Q: What does HSE06 on r2SCAN+rVV10 geometries give for B3-type Ga0.75Sc0.25N with In at 16.7% cation-site occupancy (fully relaxed, single Ga28Sc12In8N48 SQS) (remark: not checked against measurements)?
A: The ΔE_VBM with respect to the wurtzite phase (aligned at anion sites) is -0.12 eV and the CBM relative to wurtzite CBM (aligned at the anions) is -0.18 eV.

Q: What does HSE06 on r2SCAN+rVV10 geometries give for Mg/Ti co-substituted AlN in the layered hexagonal phase, kept flat, with cation-site fractions of 25% and 25%, respectively (fully relaxed, single Al24Mg12Ti12N48 SQS) (remark: not checked against measurements)?
A: The ΔE_VBM with respect to the wurtzite phase (aligned at anion sites) is 0.31 eV and the CBM relative to wurtzite CBM (aligned at the anions) is -0.43 eV.

Task: estimate the HSE06 on r2SCAN+rVV10 geometries result for B3-type AlN with Ga at 33.3% cation-site occupancy (fully relaxed, single Al32Ga16N48 SQS) (remark: not checked against measurements).
Answer: ΔE_VBM with respect to the wurtzite phase (aligned at anion sites) -0.07 eV and CBM relative to wurtzite CBM (aligned at the anions) -0.31 eV

Task: estimate the HSE06 on r2SCAN+rVV10 geometries result for B3-type GaN with La at 8.33% cation-site occupancy (fully relaxed, single Ga44La4N48 SQS) (remark: not checked against measurements).
Answer: ΔE_VBM with respect to the wurtzite phase (aligned at anion sites) -0.06 eV and CBM relative to wurtzite CBM (aligned at the anions) -0.10 eV

Task: estimate the HSE06 on r2SCAN+rVV10 geometries result for rocksalt-structured Al0.67Sc0.33N with substitutional Gd at a cation fraction of 4.17% (fully relaxed, single Al30Sc16Gd2N48 SQS) (remark: not checked against measurements; 4f levels left out).
Answer: ΔE_VBM with respect to the wurtzite phase (aligned at anion sites) 1.20 eV and CBM relative to wurtzite CBM (aligned at the anions) -1.03 eV

Task: estimate the HSE06 on r2SCAN+rVV10 geometries result for layered hexagonal (held flat) Al0.67Sc0.33N with Zn on 4.17% of the cation sites and Ti on 4.17% of the cation sites (stress-free, one quasi-random Al28Sc16Ti2Zn2N48 cell) (remark: not checked against measurements).
Answer: ΔE_VBM with respect to the wurtzite phase (aligned at anion sites) 0.96 eV and CBM relative to wurtzite CBM (aligned at the anions) -0.38 eV

Task: estimate the HSE06 on r2SCAN+rVV10 geometries result for rock salt GaN with Lu on 33.3% of the cation sites (stress-free, one quasi-random Ga32Lu16N48 cell) (remark: not checked against measurements).
Answer: ΔE_VBM with respect to the wurtzite phase (aligned at anion sites) 0.58 eV and CBM relative to wurtzite CBM (aligned at the anions) 0.16 eV

Task: estimate the HSE06 on r2SCAN+rVV10 geometries result for Zn/O co-doped GaN (8.33% Zn on metal sites, 8.33% O on anion sites) constrained to the flat-layered hexagonal geometry (fully relaxed, single Ga44Zn4N44O4 SQS) (remark: not checked against measurements).
Answer: ΔE_VBM with respect to the wurtzite phase (aligned at anion sites) 0.40 eV and CBM relative to wurtzite CBM (aligned at the anions) 0.01 eV

Q: What does HSE06 on r2SCAN+rVV10 geometries give for rs-GaN with 33.3 cation% Mg and 16.7 cation% Ta (fully relaxed, single Ga24Mg16Ta8N48 SQS) (remark: not checked against measurements)?
A: The ΔE_VBM with respect to the wurtzite phase (aligned at anion sites) is -0.43 eV and the CBM relative to wurtzite CBM (aligned at the anions) is -0.53 eV.

Task: estimate the HSE06 on r2SCAN+rVV10 geometries result for rocksalt-structured ZnO with substitutional Mg at a cation fraction of 50% (fully relaxed, single Zn24Mg24O48 SQS) (remark: not checked against measurements).
Answer: ΔE_VBM with respect to the wurtzite phase (aligned at anion sites) 0.35 eV and CBM relative to wurtzite CBM (aligned at the anions) 0.89 eV

Q: What does HSE06 on r2SCAN+rVV10 geometries give for Mg-substituted ZnO in the layered hexagonal phase, kept flat, with Mg at 58.3% cation-site occupancy (fully relaxed, single Mg28Zn20O48 SQS) (remark: not checked against measurements)?
A: The ΔE_VBM with respect to the wurtzite phase (aligned at anion sites) is 0.50 eV and the CBM relative to wurtzite CBM (aligned at the anions) is 0.20 eV.

Task: estimate the HSE06 on r2SCAN+rVV10 geometries result for B3-type GaN with Gd at 41.7% cation-site occupancy (fully relaxed, single Ga28Gd20N48 SQS) (remark: not checked against measurements; 4f levels left out).
Answer: ΔE_VBM with respect to the wurtzite phase (aligned at anion sites) 0.13 eV and CBM relative to wurtzite CBM (aligned at the anions) -0.04 eV

Q: What does HSE06 on r2SCAN+rVV10 geometries give for rocksalt-structured Zn0.67Mg0.33O with substitutional Be at a cation fraction of 16.7% (fully relaxed, single Zn24Mg16Be8O48 SQS) (remark: not checked against measurements)?
A: The ΔE_VBM with respect to the wurtzite phase (aligned at anion sites) is 0.62 eV and the CBM relative to wurtzite CBM (aligned at the anions) is 0.51 eV.

Q: What does HSE06 on r2SCAN+rVV10 geometries give for zb-GaN:Zn,Hf with Zn on 25% and Hf on 25% of cation sites (fully relaxed, single Ga24Zn12Hf12N48 SQS) (remark: not checked against measurements)?
A: The ΔE_VBM with respect to the wurtzite phase (aligned at anion sites) is -0.07 eV and the CBM relative to wurtzite CBM (aligned at the anions) is -0.20 eV.

Task: estimate the HSE06 on r2SCAN+rVV10 geometries result for zb-GaN:Mg,Hf with Mg on 25% and Hf on 25% of cation sites (fully relaxed, single Ga24Mg12Hf12N48 SQS) (remark: not checked against measurements).
Answer: ΔE_VBM with respect to the wurtzite phase (aligned at anion sites) -0.13 eV and CBM relative to wurtzite CBM (aligned at the anions) -0.34 eV

Task: estimate the HSE06 on r2SCAN+rVV10 geometries result for zinc blende GaN with Er on 16.7% of the cation sites (stress-free, one quasi-random Ga40Er8N48 cell) (remark: not checked against measurements; 4f levels left out).
Answer: ΔE_VBM with respect to the wurtzite phase (aligned at anion sites) -0.07 eV and CBM relative to wurtzite CBM (aligned at the anions) -0.14 eV